Simulation summary

CH3CCH adsorbed on Si-terminated IrSi(011) (axes b < a < c)
functional: RPBE//rev-vdW-DF2
remark: the same calculation in rev-vdW-DF2 missed its lab check on binding energies
harmonic free energy of adsorption at 10 Pa (200 °C): 0.07 eV
harmonic free energy of adsorption at 10 Pa (300 °C): 0.34 eV
harmonic free energy of adsorption at 10 Pa (400 °C): 0.62 eV